Within rVV10, Ti2VSe6 (space group C2/m) is found to have an electronic density of states near the Fermi level (within about 0.2 eV) of 0.531 states/eV per atom, a spin polarisation in the vicinity of the Fermi level of 61.20 % and a largest on-site spin moment of 1.107 μ_B.

Within HSE06+D3, a 2D sheet of Bi₂STeI₂ (space group Pm) (2L) (remark: doubtful) is found to have a CBM depth below vacuum of 4.97 eV.

MoSeTe (space group P6₃mc) was studied in rev-vdW-DF2, where its reciprocal of the direction-averaged inverse hole effective mass equals 1.170 mₑ.

Nb substituting for Cu in Ba2CuO3 (space group Immm) (1 in 5) was studied in r2SCAN+rVV10+SOC, where its electronic density of states near the Fermi level (within about 0.4 eV) equals 0.156 states/eV per atom.

Within TM, ordered Hf₀.₈Zr₀.₂Se₂ (space group C2/m) (remark: doubtful) is found to have a conduction-band effective mass of 0.48 mₑ.

Within LDA, HgAl₂Te₂Se₂ (space group P1) (remark: doubtful) is found to have a reciprocal of the direction-averaged inverse hole effective mass of 0.790 mₑ.

Within r²SCAN, the (110) face of Ca₂Cr₃O₈ (space group C2/m) (slab thickness = 15.3 Å) is found to have an ionization potential (IP) of 4.70 eV.

The (100) face of Cs₄RuO₄ (space group I4/m) (slab thickness = 17.0 Å) was studied in PBEsol (remark: not the ground state), where its CBM depth below vacuum equals 1.13 eV.